First-principles data

Q: What does HSE06 + spin-orbit coupling give for an In0.3125Ga0.6875As0.125Sb0.875/AlSb0.625As0.375 heterostructure, pseudomorphic on GaSb(001)?
A: The conduction band offset Ec(AlAs0.375Sb0.625) − Ec(In0.3125Ga0.6875As0.125Sb0.875) is 0.451 eV, the valence band offset Ev(In0.3125Ga0.6875As0.125Sb0.875) − Ev(AlAs0.375Sb0.625) is 0.542 eV, the calculated bandgap of In0.3125Ga0.6875As0.125Sb0.875 is 0.333 eV and the calculated bandgap of AlSb0.625As0.375 is 1.33 eV.

Task: estimate the r2SCAN+rVV10 result for wurtz-stannite Cu2MgSiS4(110) on top of 4H SiC(10-10).
Answer: separation work 1.71 J m-2, shortest distance across the interface 1.85 Å and interface dipole potential step ΔV -0.0421 eV

Task: estimate the r2SCAN+rVV10 with HSE06 band edges result for cubic KHgF3(110) on a rhombohedral RbSmS2(10-14) substrate (remark: 4f levels left out).
Answer: valence band offset Ev(KHgF3) − Ev(RbSmS2) -1.09 eV and conduction band offset Ec(KHgF3) − Ec(RbSmS2) -2.01 eV

Q: What does r2SCAN+rVV10 give for Pnma LaYO3(100) on Fd-3m ZnCr2O4(110)?
A: The separation work is 2.65 J m-2, the shortest distance across the interface is 1.90 Å and the interface dipole potential step ΔV is -1.77 eV.

Task: estimate the r2SCAN+rVV10 with HSE06 band edges result for the hexagonal NiSb(0001)/4H-CdBr2(0001) [4H polytype] interface (remark: this method failed a lab check: a barrier's change between two metals on one substrate).
Answer: n-type barrier height 0.120 eV and p-type barrier height 3.77 eV

Task: estimate the r2SCAN meta-GGA result for Hf2TaN (R-3m) (partner: Mg(0001)).
Answer: adhesion work on the Mg(0001) surface (r2SCAN meta-GGA) 1.97 J m-2, wetting ratio with the magnesium (0001) surface calculated using the r²SCAN meta-GGA 1.61 and interface energy γ_int with the (0001) face of magnesium from r²SCAN 0.56 J m-2

Q: What does r2SCAN+rVV10 give for hexagonal Cr2AlC(0001) on top of cubic CaS(100)?
A: The shortest distance across the interface is 2.36 Å and the interface dipole potential step ΔV is 2.63 eV.

Task: estimate the a dielectric-dependent hybrid + spin-orbit coupling result for a Ca0.5Sr0.5SnO3/Pb0.5Ba0.5ZrO3 heterostructure, pseudomorphic on Sr0.5Pb0.5Hf0.5Sn0.5O3(001).
Answer: valence band offset Ev(Sr0.5Ca0.5SnO3) − Ev(Ba0.5Pb0.5ZrO3) -1.31 eV, calculated bandgap of Ca0.5Sr0.5SnO3 4.30 eV and calculated bandgap of Pb0.5Ba0.5ZrO3 4.17 eV

Task: estimate the r2SCAN+rVV10 result for hexagonal ZnO(11-20) on top of rhombohedral MgTiO3(01-12).
Answer: separation work 2.36 J m-2, shortest distance across the interface 1.94 Å and interface dipole potential step ΔV 0.161 eV

Q: What does r2SCAN meta-GGA give for YHfZr7Al3 (P2_1/m)?
A: The density is 6.34 g/cm³, the E_hull (compound itself excluded from the hull) is 72 meV atom⁻¹, the crystal binding energy relative to isolated atoms is 5.33 eV per atom and the electronic DOS g(EF) is 0.92 per eV per atom.

Q: What does r2SCAN+rVV10 give for hexagonal ZnO(10-10) on top of pyroxene-type BiGaO3(010), coincidence cell 3?
A: The separation work is 0.658 J m-2, the shortest distance across the interface is 2.00 Å and the interface dipole potential step ΔV is 1.24 eV.

Task: estimate the r2SCAN meta-GGA result for LaYScAlO6 (P2_1).
Answer: compression modulus 187 GPa

Task: estimate the r2SCAN+rVV10 with HSE06 band edges result for the β′-NbRu(101)/cubic SrTiO3(110) interface (remark: this method failed a lab check: a barrier's change between two metals on one substrate).
Answer: n-type barrier height 0.133 eV and p-type barrier height 3.20 eV

Task: estimate the r2SCAN+rVV10 result for cubic Rb2O(111) on top of cubic CsBr(110).
Answer: separation work 0.236 J m-2, shortest distance across the interface 3.31 Å and interface dipole potential step ΔV -0.979 eV

Q: What does r2SCAN+rVV10 with HSE06 band edges give for a vertical PtTeSe/WSi2N4 heterostructure of monolayers?
A: The conduction band offset Ec(PtTeSe) − Ec(WSi2N4) is -1.51 eV.

Task: estimate the r2SCAN meta-GGA result for LuMo2SiC (Cmcm).
Answer: shear modulus 74 GPa and Young's modulus of elasticity 193 GPa

Task: estimate the r2SCAN+rVV10 result for tetragonal Y2BiO2(001) on top of cubic ZnS(100).
Answer: shortest distance across the interface 2.96 Å and interface dipole potential step ΔV -1.74 eV

Q: What does r2SCAN meta-GGA give for BeZn2P2 (P4_2/nmc)?
A: The formation energy from the elements is -0.26 eV per atom.

Task: estimate the r2SCAN+rVV10 result for hexagonal Ti(10-10) on top of cubic NaBr(100) (remark: this method failed a lab check: work of separation).
Answer: separation work 0.556 J m-2

Q: What does r2SCAN+rVV10 give for a vertical TeO2/BiTeCl heterostructure of monolayers?
A: The binding energy per unit area is 11.2 meV/Å^2, the interface spacing is 2.99 Å and the potential step due to the interface dipole is 0.00764 eV.

Q: What does r2SCAN+rVV10 give for rutile RuO2(100) on top of TiO2(110) (P4_2/mnm), coincidence cell 4?
A: The shortest distance across the interface is 2.31 Å and the interface dipole potential step ΔV is 0.421 eV.

Q: What does HSE06 + spin-orbit coupling give for a Ga0.75Al0.25As/In0.0625Ga0.9375As0.625Sb0.375 heterostructure, pseudomorphic on GaAs(001)?
A: The conduction band offset Ec(In0.0625Ga0.9375As0.625Sb0.375) − Ec(Al0.25Ga0.75As) is -0.128 eV, the valence band offset Ev(Al0.25Ga0.75As) − Ev(In0.0625Ga0.9375As0.625Sb0.375) is -0.723 eV, the calculated bandgap of Ga0.75Al0.25As is 1.62 eV and the calculated bandgap of In0.0625Ga0.9375As0.625Sb0.375 is 0.772 eV.

Task: estimate the r2SCAN+rVV10 result for tetragonal ZrO2(001) on top of orthorhombic CoAsS(010).
Answer: separation work 0.635 J m-2, shortest distance across the interface 2.07 Å and interface dipole potential step ΔV 0.273 eV

Task: estimate the r2SCAN meta-GGA result for Ta2Cr3Ge (R-3m).
Answer: formation energy from the elements -0.13 eV per atom

Task: estimate the r2SCAN+rVV10 result for Fm-3m Rh(111) on Pm-3m PdCu3(111).
Answer: separation work 4.15 J m-2, shortest distance across the interface 2.62 Å and work function of Rh minus that of PdCu3 0.381 eV

Q: What does HSE06 with r2SCAN's spin-orbit shift give for a vertical WSSe/HfSSe heterostructure of monolayers?
A: The calculated bandgap of HfSSe is 1.41 eV and the calculated bandgap of WSSe is 1.90 eV.

Task: estimate the HSE06 with spin-orbit coupling where it matters result for BiGaGe7O18 (P4_2nm) (carriers: electrons).
Answer: average electron effective mass 0.37 m_0

Q: What does r2SCAN+rVV10 with HSE06 band edges give for the α-Al(111)/TiO2(100) (P4_2/mnm) interface (remark: this method failed a lab check: a barrier's change between two metals on one substrate)?
A: The n-type barrier height is 0.467 eV and the p-type barrier height is 2.91 eV.

Task: estimate the r2SCAN meta-GGA result for the ZrO2–Pt3Hf interface (remark: a learned potential made the glass).
Answer: vacuum work function of the separated metal slab 4.46 eV and work of separation with slabs frozen at the interface geometry 2.14 J m-2

Task: estimate the r2SCAN+rVV10 with HSE06 band edges result for orthorhombic SiS2(010) on a cubic RbF(100) substrate.
Answer: valence band offset Ev(SiS2) − Ev(RbF) 0.800 eV and conduction band offset Ec(SiS2) − Ec(RbF) -3.07 eV

Task: estimate the r2SCAN+rVV10 with HSE06 band edges result for rock-salt MgO(100) on a trigonal BaZnO2(01-12) substrate.
Answer: valence band offset Ev(MgO) − Ev(BaZnO2) -0.383 eV and conduction band offset Ec(MgO) − Ec(BaZnO2) 2.33 eV

Task: estimate the r2SCAN+rVV10 result for Gd3MgO (Pm-3m).
Answer: interfacial adhesion work W_adh with Mg(0001) at the r²SCAN+rVV10 level 1.63 J m-2 and Wad/W_coh with Mg(0001) (r²SCAN+rVV10) 1.15